{"compound": "otherwise H-terminated Ge(001)-2×1", "system": "band of the scissor of BH2 bonded to two Ge (one mode per cell) at the reacting site after the step B2H6(g) → BH3* + BH3(g) (at the two atoms of one dimer (bare Ge and bare Ge)), cell covering 2.6 square nanometres", "method": "GGA-PBEsol", "remark": "the product may have lower forms", "harmonic frequency ω [cm-1]": 1000}
{"compound": "gas-phase ion-pair formation e⁻ + Al(MeCp)Me2 → AlMe2⁺ + MeCp⁻ + e⁻", "method": "CCSD(T)//ωB97X-D3(BJ)", "remark": "not checked against measurements", "thermodynamic energy threshold E_thr at 0 K [eV]": 7.90}
{"compound": "a-Al2O3 on a-In3GaZn2O8", "system": "O atom (bonded to 1 Al at 1.80 Å, 1 Ga at 1.87 Å and 1 In at 2.20 Å; 0.2 Å into the amorphous Al2O3 from the interface) in a stack", "method": "r²SCAN ΔSCF on HSE06 geometries", "remark": "atoms' shifts narrowly missed their lab check; one small model of the interface", "O 1s XPS peak shift towards higher binding energy from the average position inside the amorphous Al2O3 [eV]": -0.17}
{"compound": "WSi2", "space_group": "I4/mmm", "system": "C11b structure, uniaxial tension along [111], all other stress components relaxed", "method": "r²SCAN", "remark": "past the first instability in r2SCAN", "true tensile stress at 19.7% strain [GPa]": 39.8, "true tensile stress at 20% strain [GPa]": 40.3}
{"compound": "amorphous In-Ga oxide (In:Ga = 1:5)", "system": "108 O atoms, defect-free, quenched sample 5", "method": "r²SCAN", "remark": "such values missed their lab check; a learned potential made the glass", "mean absolute ¹⁷O quadrupolar coupling constant C_Q over all sites [MHz]": 4.86, "average magnitude of C_Q(¹⁷O) for the 3 O atoms bonded to 2 metals [MHz]": 5.13, "average magnitude of C_Q(¹⁷O) for the 92 O atoms bonded to 3 metals [MHz]": 5.13, "average magnitude of C_Q(¹⁷O) for the 13 O atoms bonded to 4 metals [MHz]": 2.94}
{"compound": "ZnTe (space group F-43m) doped with N to 1.1×10²¹ cm⁻³ (6.25% substitution of Te)", "system": "ordered neutral dopants, r2SCAN+rVV10 lattice parameters of the pristine host, spin-orbit coupling neglected", "method": "LAK on r²SCAN geometries", "remark": "not checked against measurements", "undoped-host L-valley offset EL − Ec [eV]": 0.256}
{"compound": "clean Al(111)", "system": "ordered monolayer of the thiol C6HF5S (R-SH → RS* + ½ H2, R = pentafluorophenyl), packing density 2.9 molecules/nm², 1 per supercell", "method": "rev-vdW-DF2", "average number of bonds formed with the substrate [per molecule]": 2, "mean molecule–substrate sulfur–aluminum bond distance [Å]": 2.48}
{"compound": "cyclo[CCCHCHCHCH] adsorbed on Ru/Si-terminated CsCl-type RuSi(110) precovered with 12.3 Si per nm²", "system": "0.97 nm² of surface per periodic cell", "method": "RPBE//rev-vdW-DF2", "remark": "the same calculation in rev-vdW-DF2 missed its lab check on clean surfaces", "formation energy (reference species: CH4(g), H2(g)) [eV]": 7.56, "adsorption energy difference from the bare surface (positive if weaker) [eV]": -1.03}